Calculated properties

Compound & Space group & System & Theory & Remark & Result \\
\hline
Pnnm Zr2Se(100) on P43212 SiO2(001) & - & - & r2SCAN+rVV10 & - & d_min (film–substrate) 1.95 Å; interface dipole barrier -2.40 eV \\
CuCrS2 & R3m & - & r2SCAN + spin-orbit coupling & - & orbital moment μ_L of Cr for spins parallel to the c axis -0.016 μB; μ_orb of Cr (spins ∥ a) -0.019 μB \\
TlPbMnCl5 & C2/c & - & r2SCAN + spin-orbit coupling & - & Mn orbital magnetic moment (spin quantization axis along [1 0 0.08]) 0.005 μB; Mn orbital moment for magnetization along the b axis 0.005 μB \\
SrLa2Au2 & P4/mbm & - & DFT-r2SCAN & - & zz component of the Au electric-field-gradient tensor in its principal axis system 14.8 ×10²¹ V/m²; η of the EFG at Au 0.30; Au NQCC (absolute value) 195 MHz; max. NQR freq. (Au) 99.1 MHz \\
Au3 La2 Pt2 & C2/m, no. 12 & - & DFT-r2SCAN & - & zz component of the Pt electric-field-gradient tensor in its principal axis system 30.0 ×10²¹ V/m²; η of the EFG at Pt 0.70 \\
B-Ta2O5 & - & Nb atom occupying a Ta lattice site (Nb_Ta) & r2SCAN with HSE06 band edges & further charges may be stable & transition level ε(0/-1) measured down from the CBM 0.39 eV \\
CePt & Cmcm & - & DFT-r2SCAN & - & n(Ce 5d) per atom summed over filled states 2.1; occupied Ce 5d band center relative to the Fermi level -2.74 eV; n(Ce 4f) per atom summed over filled states 1.2; occupied Ce 4f band center relative to the Fermi level -0.37 eV; n(Pt 5d) per atom summed over filled states 8.9; occupied Pt 5d band center relative to the Fermi level -3.50 eV \\
B1 Cu1 Hg2 S4 & I-4, no. 82 & - & GW (G₀W₀@r2SCAN) & - & theoretical VBM–CBM gap 1.1 eV \\
Cd2 Ir1 Li3 O6 & C2/m, no. 12 & 193Ir Mössbauer effect & DFT-r2SCAN & - & Ir quadrupole splitting 0.89 mm/s; zz component of the Ir electric-field-gradient tensor in its principal axis system 5.62 ×10²¹ V/m²; η of the EFG at Ir 0.44 \\
Au1 Ga1 S2 & Cc, no. 9 & - & DFT-r2SCAN & - & per-axis rms displacement of Au atoms from equilibrium at 298 K 0.123 Å; per-axis rms displacement of Ga atoms from equilibrium at 298 K 0.106 Å; per-axis rms displacement of S atoms from equilibrium at 298 K 0.109 Å \\
Ga1 Ge1 N1 Sr2 & P21/m, no. 11 & - & r2SCAN + spin-orbit coupling & The undoped crystal's own electrons and holes change the coefficient by 10 μV/K or more up to 10¹⁸ per cm³ at 300 K, up to 10¹⁹ at 600 K and up to 10²⁰ at 900 K, and the second set's often at heavier doping and lower temperature too. Those values hang on the gap, and on giving electrons and holes the same relaxation time. r2SCAN usually makes a gap too narrow. HSE06 gives these bands a gap of 0.50 eV & zero-doping Seebeck coefficient at 300 K in the third most conductive principal direction -20 μV K⁻¹ \\
Ba1 I1 In1 O6 & P312, no. 149 & - & DFT-r2SCAN & - & per-axis rms displacement of Ba atoms from equilibrium at 298 K 0.096 Å; per-axis rms displacement of In atoms from equilibrium at 298 K 0.084 Å; per-axis rms displacement of I atoms from equilibrium at 298 K 0.074 Å; per-axis rms displacement of O atoms from equilibrium at 298 K 0.104 Å \\
glassy Ni0.7W0.21P0.09 & - & - & DFT-r2SCAN & a learned potential made the glass & Young's modulus (Y) 145.746 GPa \\
Cs2Li2US4 & C2/m & - & r2SCAN+rVV10 & - & theoretical minimum vertical gap between the valence and conduction bands 0.94 eV \\
Cu7Ag & Cmmm & - & DFT-r2SCAN & - & CIELAB a* 0.00 \\
Pd4 Ta1 V1 & Pmmm, no. 47 & - & r2SCAN + spin-orbit coupling & - & anisotropy constant K 0.23 MJ/m³; magnetocrystalline anisotropy energy 0.13 meV per magnetic atom \\